Computed values

Formula, Symmetry, System, Functional, Density of states within about 0.2 eV of the Fermi energy [states/eV per atom]
NbVSi, Pnma, "(001) surface, 3.9 Å film", N12, 0.970
As2HfNi, P4/nmm, -, GGA-PBEsol, 0.517